Relaxed structures from a DFT study of the aqueous equilibrium [Hf(C2O4)(OH)4]²⁻ + C2H2O4 ⇌ [Hf(C2O4)2(OH)2(H2O)]²⁻ + H2O; ligand, in any protonation state: oxalate

They can include metastable forms and fragments. Learned potentials proposed many of the starting structures.

A dissolved species (4 C, 4 H, 1 Hf and 11 O atoms, charge -2, singlet), relaxed in B3LYP-D4 in a continuum of water:
20
pbc="F F F"
Hf -0.033 -0.019 0.058
O -0.021 -1.106 -1.89
C -0.184 -0.471 -2.99
O -0.199 -0.961 -4.121
C -0.373 1.067 -2.791
O -0.339 1.432 -1.558
O -0.534 1.811 -3.758
O -0.243 1.913 1.048
C -0.172 2.029 2.329
O -0.285 3.075 2.964
C 0.084 0.671 3.056
O 0.168 -0.322 2.25
O 0.186 0.626 4.282
O 1.991 0.077 -0.105
O 0.292 -2.277 0.464
O -2.01 -0.477 0.173
H 2.666 -0.548 -0.394
H 0.814 -2.479 1.258
H 0.707 -2.761 -0.269
H -2.514 -1.279 -0.007

A dissolved species (4 C, 2 H, 1 Hf and 10 O atoms, charge -2, singlet), relaxed in B3LYP-D4 in a continuum of water:
17
pbc="F F F"
Hf 0.161 0.53 -0.707
O 0.481 0.553 1.473
C -0.387 1.098 2.248
O -0.328 1.171 3.474
C -1.604 1.705 1.472
O -1.52 1.548 0.193
O -2.518 2.263 2.069
O 1.697 -0.976 -0.924
C 1.441 -2.227 -0.731
O 2.246 -3.148 -0.821
C -0.055 -2.499 -0.354
O -0.447 -3.645 -0.145
O -0.761 -1.427 -0.301
O 1.517 1.964 -1.023
O -0.716 0.633 -2.503
H 2.402 2.089 -0.656
H -1.608 0.367 -2.764

A dissolved species (4 C, 6 H, 1 Hf and 12 O atoms, charge -2, singlet), relaxed in B3LYP-D4 in a continuum of water:
23
pbc="F F F"
Hf -0.49 0.211 -0.147
O -0.376 -1.018 -2.02
C 0.026 -2.231 -1.976
O 0.153 -2.993 -2.939
C 0.363 -2.724 -0.532
O 0.149 -1.84 0.372
O 0.786 -3.866 -0.342
O 0.818 1.007 1.468
C 2.096 1.072 1.368
O 2.864 1.499 2.232
C 2.637 0.548 0.002
O 1.719 0.139 -0.782
O 3.852 0.559 -0.23
O -0.473 1.719 -1.542
O -1.398 -0.281 2.015
O -2.473 -0.321 -0.393
O -1.567 2.166 0.756
H -0.009 1.544 -2.372
H -2.365 -0.195 2.031
H -1.062 0.289 2.725
H -2.703 -0.636 -1.277
H -1.453 2.834 0.058
H -1.092 2.518 1.527

A dissolved species (4 C, 4 H, 1 Hf and 11 O atoms, charge -2, singlet), relaxed in B3LYP-D4 in a continuum of water:
20
pbc="F F F"
Hf 0.476 0.125 0.498
O -0.909 1.298 -0.721
C -2.168 1.033 -0.756
O -3.011 1.624 -1.428
C -2.58 -0.163 0.17
O -1.601 -0.671 0.819
O -3.757 -0.527 0.22
O 2.024 0.291 -1.061
C 2.072 -0.499 -2.074
O 2.892 -0.451 -2.989
C 0.951 -1.581 -2.05
O 0.181 -1.474 -1.033
O 0.869 -2.425 -2.944
O 1.222 -1.303 1.707
O -0.545 1.165 2.331
O 1.65 1.681 1.143
H 0.886 -2.207 1.759
H 0.071 1.597 2.945
H -1.154 0.629 2.865
H 2.429 1.857 0.598

A dissolved species (4 C, 4 H, 1 Hf and 11 O atoms, charge -2, singlet), relaxed in B3LYP-D4 in a continuum of water:
20
pbc="F F F"
Hf 0.25 -0.55 0.125
O -0.77 0.374 -1.596
C -0.518 1.584 -1.95
O -1.073 2.204 -2.856
C 0.613 2.258 -1.101
O 1.091 1.495 -0.189
O 0.965 3.414 -1.341
O -1.577 -1.564 0.827
C -2.429 -0.999 1.606
O -3.456 -1.512 2.047
C -2.039 0.466 1.967
O -0.944 0.836 1.414
O -2.749 1.145 2.71
O 0.246 -2.352 -0.845
O 2.294 -0.627 -1.037
O 1.361 -0.901 1.777
H 2.136 -1.478 1.792
H 0.882 -2.511 -1.555
H 2.868 0.136 -0.861
H 2.848 -1.418 -0.935

A dissolved species (4 C, 6 H, 1 Hf and 12 O atoms, charge -2, singlet), relaxed in B3LYP-D4 in a continuum of water:
23
pbc="F F F"
Hf -0.02 -0.451 0.038
O -1.499 0.854 -0.998
C -2.432 1.473 -0.372
O -3.303 2.177 -0.886
C -2.382 1.263 1.175
O -1.438 0.491 1.552
O -3.209 1.821 1.904
O 1.05 1.319 0.816
C 2.33 1.385 0.825
O 3.004 2.348 1.197
C 3.023 0.084 0.307
O 2.196 -0.812 -0.082
O 4.253 -0.008 0.3
O 0.289 -1.573 1.73
O -0.015 -1.963 -1.359
O -2.091 -1.684 0.127
O 0.919 0.69 -1.906
H 1.14 -2.033 1.747
H 0.768 -2.041 -1.92
H -2.394 -1.873 1.029
H -1.929 -2.548 -0.286
H 0.201 0.927 -2.515
H 1.54 0.155 -2.425

A dissolved species (4 C, 2 H, 1 Hf and 10 O atoms, charge -2, singlet), relaxed in B3LYP-D4 in a continuum of water:
17
pbc="F F F"
Hf 0.238 0.269 -0.726
O -1.171 0.661 0.94
C -2.405 0.327 0.829
O -3.285 0.478 1.675
C -2.741 -0.329 -0.553
O -1.713 -0.434 -1.329
O -3.881 -0.69 -0.822
O 2.042 -2.43 2.012
C 1.685 -1.497 1.298
O 0.75 -1.526 0.415
C 2.38 -0.098 1.402
O 1.884 0.776 0.592
O 3.3 0.091 2.191
O 1.077 -0.572 -2.348
O 0.195 2.161 -1.335
H 1.107 -0.187 -3.235
H 0.537 3.002 -1.006

A dissolved species with 12 outer waters (4 C, 28 H, 1 Hf and 23 O atoms, charge -2, singlet), relaxed in B3LYP-D4 in a continuum of water:
56
pbc="F F F"
Hf -0.065 0.433 -0.362
O -0.13 -0.408 -2.435
C -0.363 0.346 -3.445
O -0.462 -0.032 -4.613
C -0.512 1.846 -3.052
O -0.401 2.048 -1.789
O -0.71 2.715 -3.9
O -0.058 2.299 0.796
C -0.013 2.307 2.076
O 0.008 3.307 2.796
C 0.011 0.882 2.693
O 0.073 -0.04 1.816
O -0.033 0.702 3.917
O 1.97 0.401 -0.448
O 0.08 -1.847 -0.088
O -2.09 0.104 -0.207
H 2.539 -0.388 -0.55
H 0.778 -2.117 0.564
H 0.21 -2.411 -0.896
H -2.451 -0.605 0.35
O 3.164 1.343 1.838
H 2.704 1.015 1.023
H 2.96 0.679 2.513
O 1.929 -2.192 1.864
H 1.528 -1.345 2.135
H 1.647 -2.837 2.562
O 0.968 -3.741 3.891
H 0.586 -4.589 3.616
H 0.188 -3.145 4.043
O -3.554 0.327 -2.477
H -3.005 0.222 -1.654
H -3.22 -0.35 -3.083
O -1.106 -1.981 4.147
H -0.703 -1.088 4.14
H -1.514 -2.076 3.256
O 0.106 5.763 1.485
H 0.245 6.417 2.186
H 0.071 4.898 1.955
O -2.171 -2.301 1.569
H -1.4 -2.305 0.961
H -2.642 -3.129 1.395
O 0.087 2.53 6.02
H 0.044 1.936 5.238
H 0.11 1.93 6.78
O -0.402 3.084 -6.692
H -0.813 2.256 -7.018
H -0.458 2.976 -5.721
O 0.344 -3.092 -2.463
H 1.26 -3.308 -2.693
H 0.218 -2.16 -2.756
O -1.565 0.538 -7.098
H -2.529 0.603 -7.017
H -1.248 0.351 -6.187
O 3.543 -1.982 -0.39
H 3.059 -2.178 0.442
H 3.188 -2.613 -1.034

A dissolved species with 12 outer waters (4 C, 28 H, 1 Hf and 23 O atoms, charge -2, singlet), relaxed in B3LYP-D4 in a continuum of water:
56
pbc="F F F"
Hf -0.156 0.782 -0.072
O -0.216 -0.062 -2.127
C -0.642 0.637 -3.1
O -0.73 0.253 -4.276
C -1.067 2.079 -2.696
O -0.898 2.311 -1.441
O -1.506 2.869 -3.526
O -0.231 2.634 1.099
C -0.166 2.619 2.38
O -0.173 3.608 3.116
C -0.076 1.183 2.968
O 0.018 0.286 2.066
O -0.109 0.98 4.186
O 1.854 1.076 -0.33
O 0.411 -1.415 0.131
O -2.129 0.135 0.149
H 2.424 0.374 -0.706
H 1.212 -1.526 0.728
H 0.631 -1.908 -0.703
H -2.282 -0.679 0.659
O -1.682 -2.335 1.749
H -0.92 -2.169 1.15
H -1.986 -3.23 1.54
O 0.284 -2.301 -4.515
H 0.987 -2.265 -5.181
H -0.08 -1.382 -4.476
O 1.291 -2.78 -2.036
H 1.396 -3.738 -1.944
H 0.926 -2.627 -2.948
O -0.236 6.08 1.834
H -0.126 6.732 2.542
H -0.217 5.208 2.293
O 3.458 -1.241 -1.093
H 3.369 -1.504 -0.157
H 2.768 -1.778 -1.54
O -3.762 0.145 -2.007
H -3.355 -0.433 -2.667
H -3.141 0.121 -1.231
O 2.592 -1.658 1.64
H 2.817 -0.74 1.924
H 2.378 -2.154 2.469
O -0.613 -1.856 4.314
H -0.439 -0.89 4.326
H -1.029 -2.023 3.437
O -1.593 1.549 -6.585
H -1.465 0.848 -7.24
H -1.302 1.149 -5.735
O 3.096 1.043 2.075
H 2.653 1.17 1.192
H 4.022 1.288 1.93
O 1.875 -2.928 3.957
H 1.77 -3.888 3.873
H 0.959 -2.579 4.117
O -3.481 1.976 1.666
H -4.386 1.639 1.717
H -3 1.314 1.106

A dissolved species with 12 outer waters (4 C, 26 H, 1 Hf and 22 O atoms, charge -2, singlet), relaxed in B3LYP-D4 in a continuum of water:
53
pbc="F F F"
Hf 0.033 0.671 0.38
O -0.207 0.701 2.564
C -1.279 1.164 3.09
O -1.542 1.212 4.292
C -2.302 1.703 2.039
O -1.881 1.576 0.82
O -3.373 2.184 2.38
O 1.66 -0.771 0.468
C 1.44 -2.042 0.562
O 2.291 -2.923 0.577
C -0.078 -2.391 0.639
O -0.449 -3.566 0.715
O -0.833 -1.361 0.6
O 1.316 2.175 0.341
O -0.451 0.633 -1.58
H 2.27 2.336 0.157
H -1.31 0.271 -1.906
O -0.961 3.237 -2.501
H -0.69 2.329 -2.23
H -0.597 3.806 -1.785
O 0.385 0.182 6.028
H -0.298 0.548 5.42
H 0.007 0.287 6.913
O 0.094 4.556 -0.271
H 0.567 3.73 0.004
H 0.796 5.2 -0.447
O 1.61 0.476 -3.338
H 1.661 1.343 -3.768
H 0.83 0.541 -2.726
O -3.543 -1.606 -0.064
H -3.565 -2.584 -0.154
H -2.635 -1.452 0.273
O -3.015 -0.121 -2.355
H -3.301 0.781 -2.085
H -3.274 -0.697 -1.596
O 4.603 -2.557 -1.084
H 3.887 -2.756 -0.449
H 4.381 -1.646 -1.371
O 3.57 0.058 -1.455
H 2.984 -0.223 -0.721
H 2.936 0.215 -2.199
O 3.974 2.498 -0.294
H 4.093 3.187 -0.964
H 3.952 1.646 -0.8
O -3.033 -4.366 -0.019
H -2.119 -4.116 0.25
H -2.927 -4.801 -0.878
O -3.428 2.501 -1.38
H -3.023 2.222 -0.532
H -2.659 2.879 -1.865
O 0.961 -5.975 0.792
H 0.561 -5.079 0.763
H 1.914 -5.814 0.748

A dissolved species with 12 outer waters (4 C, 26 H, 1 Hf and 22 O atoms, charge -2, singlet), relaxed in B3LYP-D4 in a continuum of water:
53
pbc="F F F"
Hf -0.371 0.233 0.191
O -0.231 0.629 2.357
C -1.237 1.085 3.005
O -1.274 1.335 4.21
C -2.491 1.324 2.102
O -2.299 0.981 0.87
O -3.521 1.8 2.565
O 1.597 -0.674 -0.048
C 1.789 -1.924 0.206
O 2.841 -2.53 0.032
C 0.509 -2.63 0.764
O 0.525 -3.812 1.1
O -0.506 -1.846 0.813
O 0.532 1.983 -0.251
O -1.199 -0.214 -1.567
H 1.484 2.184 -0.1
H -1.562 0.412 -2.234
O -3.304 2.336 5.829
H -2.649 1.988 5.183
H -4.083 2.541 5.291
O 3.282 2.407 -0.15
H 3.364 1.827 -0.941
H 3.543 3.289 -0.455
O 0.554 -1.719 -3.118
H 1.392 -1.234 -3.079
H -0.057 -1.188 -2.553
O -3.101 2.911 -1.089
H -2.362 3.523 -0.846
H -2.937 2.14 -0.509
O 4.36 -4.884 0.119
H 4.372 -5.272 -0.77
H 3.823 -4.069 0.03
O -0.872 4.316 -0.3
H -0.474 4.855 -1.001
H -0.32 3.492 -0.267
O 1.18 -8.234 0.788
H 0.858 -8.058 -0.108
H 1.576 -7.376 1.083
O 2.943 0.53 -2.237
H 2.503 0.044 -1.508
H 2.225 1.066 -2.635
O -5.152 3.378 0.835
H -4.55 3.361 0.061
H -4.685 2.803 1.475
O 0.736 2.238 -2.975
H 0.61 2.21 -1.992
H 1.063 3.131 -3.162
O -2.006 1.747 -3.381
H -1.067 2.036 -3.363
H -2.435 2.244 -2.646
O 2.296 -5.896 1.696
H 1.691 -5.146 1.507
H 3.097 -5.673 1.171
